Computed values

crystal & symmetry & case & method & remark & result \\
\hline
3R-InAgO$_{2}$ & - & shear strain of +3.6% between the [11-20] and [0001] directions & PBEsol & - & energy difference ΔE with respect to the unstrained lattice 0.663 meV/atom; σ$_{shear}$ 0.418 GPa \\
PbO$_{2}$ & Pnma & [010] axis strained uniaxially by +2% & PBEsol & - & energy difference ΔE with respect to the unstrained lattice 1.863 meV/atom; σ$_{uniaxial}$ (tensile > 0) 2.350 GPa \\
Y$_{2}$LaB$_{6}$ & R-3m & +2% (0001) biaxial strain & PET-OMat-S (machine-learned potential) & - & energy difference ΔE with respect to the unstrained lattice 4.981 meV/atom; mean in-plane stress σ$_{∥}$ (positive = tensile) 2.999 GPa \\
AsTe & Fm-3m & shear strain of +2.4% between the [001] and [110] directions & SCAN & doubtful: the k-mesh, or the interpolation on it, may be too coarse & energy difference ΔE with respect to the unstrained lattice 0.173 meV/atom; σ$_{shear}$ 0.210 GPa \\
SnPb$_{3}$S$_{4}$ & C2/c & uniaxial ε_[001] = -1.5%, ε$_{⊥}$ = 0 & N12 & - & energy difference ΔE with respect to the unstrained lattice 2.464 meV/atom; σ$_{uniaxial}$ (tensile > 0) -1.507 GPa \\
In$_{3}$PAsSb & Pm & -1% (001) biaxial strain & LDA & - & energy difference ΔE with respect to the unstrained lattice 2.144 meV/atom; mean in-plane stress σ$_{∥}$ (positive = tensile) -1.217 GPa \\
ordered Zr$_{3}$Mo$_{0.5}$W$_{0.5}$N$_{6}$ & Cm & [010] axis strained uniaxially by +1% & PET-MAD-S 1.6 (machine-learned potential) & - & energy difference ΔE with respect to the unstrained lattice 1.317 meV/atom; σ$_{uniaxial}$ (tensile > 0) 3.352 GPa \\
ordered Cd$_{0.2}$Hg$_{0.8}$Se$_{0.2}$Te$_{0.8}$ & Imm2 & -1% (001) biaxial strain & HSE06 & - & energy difference ΔE with respect to the unstrained lattice 0.928 meV/atom; mean in-plane stress σ$_{∥}$ (positive = tensile) -0.442 GPa \\